Relaxed structures from a DFT study of Al on B's site next to C on B's site in BN (P63/mmc); at the measured lattice

They can include metastable forms, forms that only their symmetry keeps from distorting, and reference structures, such as a clean host or a free molecule. Many lattices were held, and may come from another functional. Learned potentials proposed many of the starting structures, and made any amorphous part.

A supercell with the defect (1 Al, 82 B, 1 C and 84 N atoms, net moment 1 μB), relaxed in HSE06:
168
Lattice="-8.764 6.5056 -6.661 -8.764 6.5056 6.661 8.764 6.5056 -6.661" pbc="T T T"
N 0.165 11.493 -11.333
Al -1.262 12.289 -10.715
N -1.252 12.288 -8.625
N -2.506 10.118 -8.353
B -2.535 11.549 -8.416
B 0.028 11.549 -8.398
B -1.252 13.766 -8.393
B -6.264 9.393 -8.321
B -3.764 9.391 -8.333
B -1.253 9.391 -8.344
B 1.258 9.391 -8.318
B 3.759 9.393 -8.316
N -5.01 10.118 -8.328
N 0 10.119 -8.331
N 2.505 10.117 -8.315
B -5.017 11.561 -8.32
N -6.262 12.286 -8.32
N -3.759 12.287 -8.329
B -6.264 13.732 -8.319
B -3.763 13.736 -8.324
N -5.009 14.455 -8.313
N -2.505 14.456 -8.317
B -5.01 15.903 -8.314
N -6.26 16.623 -8.313
N 3.726 5.059 -5.051
N -6.2 5.066 -5.026
N -3.724 5.068 -5.023
N -1.236 5.067 -5.006
N 1.251 5.065 -5.02
B -4.969 5.795 -5.024
B -2.481 5.793 -5.01
B 0.009 5.791 -5.009
B 2.496 5.789 -5.031
N -4.986 7.243 -5.001
N -2.486 7.239 -5.008
N 0.014 7.237 -5.007
N 2.515 7.237 -5.003
B -6.246 7.966 -4.969
B -3.738 7.962 -5.005
B -1.236 7.96 -5.004
B 1.267 7.959 -5.003
B 3.778 7.951 -4.971
N -6.24 9.417 -5.004
N -3.737 9.408 -5.005
N -1.237 9.406 -5.003
N 1.264 9.405 -4.999
N 3.768 9.406 -5
N -8.734 9.458 -5.026
B -4.989 10.131 -5.009
B -2.487 10.128 -5.003
B 0.014 10.126 -4.999
B 2.517 10.125 -5.001
B -10.002 10.159 -5.034
B -7.486 10.16 -5.029
N -10.003 11.6 -5.037
N -7.492 11.602 -5.035
N -4.987 11.576 -5.016
N -2.486 11.573 -5.01
N 0.012 11.572 -5.003
B -8.751 12.321 -5.031
B -6.235 12.305 -5.027
B -3.737 12.297 -5.011
B -1.237 12.295 -4.997
N -6.233 13.742 -5.034
N -3.735 13.741 -5.014
N -1.237 13.739 -5.005
N -8.756 13.765 -5.016
B -10.016 14.486 -4.996
B -7.487 14.458 -5.037
B -4.985 14.466 -5.025
B -2.487 14.464 -5.006
N -7.483 15.885 -5.035
N -4.982 15.908 -5.03
B -6.235 16.629 -5.029
B -7.445 5.777 -4.87
B 4.983 5.752 -4.92
N -7.493 7.247 -4.877
N 5.03 7.228 -4.894
B -8.741 8.025 -4.863
B 6.267 8.025 -4.876
N -10.047 15.933 -4.946
B -8.727 16.614 -4.899
N 6.135 4.935 -4.778
N -10.005 7.426 -4.65
N -3.756 3.611 -1.658
N -1.252 3.61 -1.659
N 1.251 3.611 -1.661
B -3.754 5.056 -1.66
B -1.253 5.056 -1.665
B 1.249 5.056 -1.663
N -7.511 5.781 -1.654
N -5.007 5.78 -1.651
N -2.504 5.779 -1.667
N -0.001 5.78 -1.668
B -7.506 7.23 -1.653
B -5.006 7.226 -1.652
B -2.504 7.226 -1.662
B -0.002 7.226 -1.663
N -3.756 7.948 -1.659
N -1.253 7.948 -1.66
N 1.251 7.949 -1.659
B -3.755 9.395 -1.657
B -1.253 9.395 -1.651
N -12.52 10.119 -1.653
N -10.016 10.12 -1.654
N -5.008 10.117 -1.654
N -2.505 10.116 -1.659
B -12.522 11.566 -1.66
B -10.017 11.568 -1.664
B -7.511 11.567 -1.66
N -13.773 12.287 -1.658
N -11.269 12.288 -1.667
N -8.764 12.289 -1.666
N -6.26 12.287 -1.66
B -13.775 13.732 -1.659
B -11.27 13.733 -1.668
B -8.763 13.733 -1.666
B -6.258 13.732 -1.657
N -15.025 14.454 -1.653
N -12.521 14.455 -1.665
N -10.017 14.457 -1.669
N -7.512 14.456 -1.659
N -5.007 14.454 -1.652
B -2.503 2.887 -1.65
B -0.002 2.887 -1.65
B -6.253 5.055 -1.648
N -6.26 7.949 -1.645
N -8.764 7.951 -1.65
B -11.27 9.404 -1.65
B -8.763 9.404 -1.646
B -6.258 9.397 -1.65
B 1.25 9.395 -1.649
N -7.512 10.119 -1.649
N -0.001 10.117 -1.643
B -15.026 11.564 -1.647
B -5.007 11.564 -1.65
B -2.503 11.562 -1.638
B -0.002 11.563 -1.632
N -3.756 12.285 -1.642
N -1.252 12.285 -1.633
B -3.754 13.73 -1.641
B -1.253 13.729 -1.63
N -2.504 14.453 -1.639
N -2.507 2.951 1.626
B -3.756 3.648 1.631
N -3.753 5.088 1.63
B -5.005 5.798 1.647
B -2.496 5.805 1.629
N -2.497 7.243 1.642
B -3.753 7.951 1.649
N -6.252 9.397 1.65
N -3.746 9.385 1.65
B -12.498 10.129 1.641
B -7.501 10.126 1.649
B -5.003 10.121 1.639
C -2.538 10.099 1.625
N -6.251 5.067 1.655
B -7.501 5.788 1.661
N -7.505 7.232 1.66
N -5.007 7.24 1.652
B -8.752 7.957 1.661
B -6.256 7.957 1.657
N -11.248 9.403 1.651
N -8.751 9.401 1.657
B -10 10.127 1.656
N -7.513 5.78 5.024
B -7.515 7.225 5.022
N -8.765 7.948 5.024
